[SevenNet-0+D3(BJ) (machine-learned potential)] monoclinic BiSb3Te6 (Cm), neutral Bi-on-Sb antisite defect (Bi(Sb)) (site 1 of 3), 30-atom supercell, referenced to the pure elements: defect formation energy = -0.2 eV
[PBE] GaAlNP (P3m1), neutral Ga-on-N antisite, 36-atom cell, from the pure elements (remark: doubtful: it includes the strain energy of another functional's geometry): defect formation energy = 3.3 eV
[MACE-MPA-0 (machine-learned potential)] rhombohedral Ga3AlAs2Sb2 (R3m), neutral As-on-Ga antisite defect (As(Ga)) (next to 3 As and 1 Sb), 32-atom supercell, referenced to the pure elements: defect formation energy = 1.3 eV
[LDA] rhombohedral Si2CGe (R3m), neutral C monovacancy (V(C)) (site 1 of 2), 32-atom supercell, referenced to the pure elements (remark: doubtful: it includes the strain energy of another functional's geometry): defect formation energy = 0.8 eV
[r²SCAN+D3(BJ)] monoclinic Ge2SiN4 (Pm), neutral N monovacancy (V(N)) (site 6 of 8), 28-atom supercell, referenced to the pure elements (remark: doubtful: it includes the strain energy of another functional's geometry): defect formation energy = 3.0 eV
[PBE] hexagonal AuCuSn2 (P-6m2), neutral Au-on-Sn antisite defect (Au(Sn)) (next to 3 Au and 3 Cu), 32-atom supercell, referenced to the pure elements (remark: doubtful: it includes the strain energy of another functional's geometry): defect formation energy = 0.4 eV
[PET-OMat-S (machine-learned potential)] trigonal ordered Hf0.75Zr0.25S2 (P-3m1), neutral S monovacancy (V(S)) (site 2 of 4), 36-atom supercell, referenced to the pure elements (remark: doubtful: it includes the strain energy of another functional's geometry): defect formation energy = 2.8 eV
[r2SCAN] triclinic ordered WS0.5Se1.5 (P-1), neutral Se monovacancy (V(Se)) (site 3 of 3), 24-atom supercell, referenced to the pure elements (remark: doubtful: it includes the strain energy of another functional's geometry): defect formation energy = 2.9 eV